Computed values

| formula | space group | case | functional | remark | result |
|---|---|---|---|---|---|
| Ta at the (21-31) twin boundary in hcp Ru | - | substituting for Ru 1.6 Å from the boundary plane, one solute atom per 0.93 nm² | r²SCAN | this method missed its lab check | energy change on moving the solute from a substitutional site in bulk Ru to the segregation site -0.49 eV |
| bare (110) face of RuAl | - | C atom (in C10H8Co; bonded to H, 2 C and Co; one of 8 alike) of reacted CoCp2 (split into C10H8Co (on Ru) and 2 × H (on Ru)), surface concentration Γ = 1.00 nm⁻² | r2SCAN+rVV10 | other products may be lower | r(C-H) 1.08 Å; shortest C–C bond length 1.42 Å; C-C bond length (max) 1.47 Å; r(C-Co) 2.03 Å; vertical offset Δz from the highest non-H atom of the pre-adsorption surface 2.8 Å |
| Si | - | substitutional tantalum dopant (Ta_Si) | DD-RSH-CAM | - | no-phonon line energy for electron trapping by the defect in charge state +1 0.74 eV; lattice relaxation energy for electron capture by the +1 charge state 0.28 eV; average phonon energy for electron capture in charge state +1 18 meV; classical barrier for nonradiative electron capture in the +1 charge state 0.20 eV; free-to-bound emission peak (radiative electron capture, initial q = +1) 0.47 eV; 300 K emission peak width (FWHM) for capture of a CBM electron by the +1 charge state 0.29 eV |
| the gas-phase reaction Si(CH3)3(OCH3) + SiH(NH2)3 → SiH(CH3)3 + Si(NH2)3(OCH3) | - | second reactant: a molecular model of a hydride on nitride; surface modeled: silicon nitride | ωB97X-D3(BJ) | - | distance between the Si and O atoms of the reacting bond in the first reactant 1.66 Å; BO_Mayer(Si–O) of the reacting bond in reactant 1 1.12; net charge on the Si atom in reactant 1 by Hirshfeld partitioning 0.43 e; separation between the Si and H atoms of the second reactant's reacting bond 1.49 Å; Mayer bond order of the reacting Si-H bond in the second reactant 0.95; Hirshfeld partial charge on the Si atom of the second reactant 0.42 e |
| amorphous In-Ga-Zn oxide (In:Ga:Zn = 2:1:1) | - | In atom (bonded to 6 O; 3.68 Å from the defect) at interstitial H (charge +1; as a hydroxyl; nearest metals Zn at 2.5 Å, In at 2.5 Å, In at 2.6 Å, Ga at 2.7 Å and In at 3.1 Å) | LAK on r2SCAN geometries | such values missed their lab check, which had only other elements; a learned potential made the glass | C_Q (e²qQ/h) of ¹¹⁵In 294 MHz |
| m-HfO2 | - | nitrogen in an interstitial position neighboring hydrogen in an interstitial position (N_i–H_i), charge +2, C1 symmetry, local vibrational mode: the 3rd highest of 4, a bend or wag of H across its bond to N | RPBE at r2SCAN's lattice | the structure may be metastable in r2SCAN | ω_harm 1295 cm-1 |
| gaseous MoPhF5 | - | name: pentafluoro(phenyl)molybdenum | ωB97M-V//ωB97X-D3(BJ) | not checked against measurements; far from the other functionals | negative-ion vertical detachment energy 4.55 eV |
| Ir | No. 225 | free-standing (110) slab, 1.09 nm thick,, slab of 8 atomic layers, ordered O adlayer (9.5 atoms/nm²) on the top surface, 300 K, transport along [1-10] | PBEsol + non-self-consistent spin-orbit coupling on rescaled r2SCAN geometries | not checked against measurements; for the clean film: a lower magnetic state may have been missed; for the clean film: functionals differ widely on its moments | G_bal/G_bal,clean along the same crystal direction 0.979 |